Formula; Symmetry; Functional; Result; experimental value
Ba3Ir(CN)3; P6_3/m; Boltzmann equation in r2SCAN; "relative coherence contribution to the lattice thermal conductivity at room temperature (BTE, r2SCAN) 8.21 %; anisotropy factor κ_lat(max)/κ_lat(min) at room temperature from the BTE with the r2SCAN meta-GGA 1.85; lattice thermal conductivity along the least conductive direction at room temperature (BTE, r2SCAN) 1.54 W m-1 K-1; mean ratio of phonon line width to phonon frequency at room temperature (DFT-BTE, r2SCAN) 3.65 %; r2SCAN BTE lattice thermal conductivity at room temperature, averaged over x, y and z 1.98 W m-1 K-1"; -
karrooite (MgTi2O5); -; Boltzmann equation in r2SCAN; "relative coherence contribution to the lattice thermal conductivity at room temperature (BTE, r2SCAN) 7.14 %; anisotropy factor κ_lat(max)/κ_lat(min) at room temperature from the BTE with the r2SCAN meta-GGA 1.17; lattice thermal conductivity along the least conductive direction at room temperature (BTE, r2SCAN) 9.31 W m-1 K-1; mean ratio of phonon line width to phonon frequency at room temperature (DFT-BTE, r2SCAN) 2.89 %; r2SCAN BTE lattice thermal conductivity at room temperature, averaged over x, y and z 9.97 W m-1 K-1; r²SCAN κl,avg at room temperature and grain size d = 20 nm 3.82 W m-1 K-1"; -
Y2GaN3; C2/c; Boltzmann equation in r2SCAN; "relative coherence contribution to the lattice thermal conductivity at room temperature (BTE, r2SCAN) 21.31 %; anisotropy factor κ_lat(max)/κ_lat(min) at room temperature from the BTE with the r2SCAN meta-GGA 1.42; lattice thermal conductivity along the least conductive direction at room temperature (BTE, r2SCAN) 2.18 W m-1 K-1; average frequency-normalised phonon broadening at room temperature at the r2SCAN level 3.4 %; r2SCAN BTE lattice thermal conductivity at room temperature, averaged over x, y and z 2.72 W m-1 K-1"; -
Cu2CdGeSe3S; Cm; Boltzmann equation in r2SCAN; "relative coherence contribution to the lattice thermal conductivity at room temperature (BTE, r2SCAN) 2.61 %; anisotropy factor κ_lat(max)/κ_lat(min) at room temperature from the BTE with the r2SCAN meta-GGA 1.23; lattice thermal conductivity along the least conductive direction at room temperature (BTE, r2SCAN) 3.60 W m-1 K-1; average frequency-normalised phonon broadening at room temperature at the r2SCAN level 3.6 %; r2SCAN BTE lattice thermal conductivity at room temperature, averaged over x, y and z 3.98 W m-1 K-1"; -
zircon-type ZrSiO4; -; Boltzmann equation in r2SCAN; "relative coherence contribution to the lattice thermal conductivity at room temperature (BTE, r2SCAN) 1.68 %; anisotropy factor κ_lat(max)/κ_lat(min) at room temperature from the BTE with the r2SCAN meta-GGA 1.19; lattice thermal conductivity along the least conductive direction at room temperature (BTE, r2SCAN) 20.19 W m-1 K-1; mean ratio of phonon line width to phonon frequency at room temperature (DFT-BTE, r2SCAN) 0.89 %; r2SCAN BTE lattice thermal conductivity at room temperature, averaged over x, y and z 21.48 W m-1 K-1; r²SCAN κl,avg at room temperature and grain size d = 20 nm 7.4 W m-1 K-1"; thermal conductivity = 5.1 W/(m K) (zircon, 298 K)
Cu3AsSe2S2; Pmn2_1; Boltzmann equation in r2SCAN; "relative coherence contribution to the lattice thermal conductivity at room temperature (BTE, r2SCAN) 5.47 %; average frequency-normalised phonon broadening at room temperature at the r2SCAN level 3.3 %"; -
Ba2UO5; C2/c; Boltzmann equation in r2SCAN; "relative coherence contribution to the lattice thermal conductivity at room temperature (BTE, r2SCAN) 8.30 %; anisotropy factor κ_lat(max)/κ_lat(min) at room temperature from the BTE with the r2SCAN meta-GGA 1.25; lattice thermal conductivity along the least conductive direction at room temperature (BTE, r2SCAN) 3.27 W m-1 K-1; mean ratio of phonon line width to phonon frequency at room temperature (DFT-BTE, r2SCAN) 2.95 %; Tr(κL)/3 (r2SCAN, T = 300 K) 3.61 W m-1 K-1"; -
AlGeO3; P-31m; Boltzmann equation in r2SCAN; "relative coherence contribution to the lattice thermal conductivity at room temperature (BTE, r2SCAN) 1.26 %; anisotropy factor κ_lat(max)/κ_lat(min) at room temperature from the BTE with the r2SCAN meta-GGA 1.52; lattice thermal conductivity along the least conductive direction at room temperature (BTE, r2SCAN) 33.20 W m-1 K-1; mean ratio of phonon line width to phonon frequency at room temperature (DFT-BTE, r2SCAN) 0.59 %; r2SCAN BTE lattice thermal conductivity at room temperature, averaged over x, y and z 44.81 W m-1 K-1; r²SCAN κl,avg at room temperature and grain size d = 20 nm 7.9 W m-1 K-1"; -